DFT results

[r2SCAN] Ni diffusion within the Σ5 symmetric tilt grain boundary with (210) boundary plane and [001] tilt axis in fcc Cu (remark: this method missed its lab check): migration barrier of the pair of substitutional Ni and a vacancy on Cu sites (along [1-20]) = 0.52 eV, migration barrier of the Ni interstitial or interstitialcy (along [001]) = 0.68 eV, migration barrier of the Ni interstitial or interstitialcy (along [1-20]) = 0.97 eV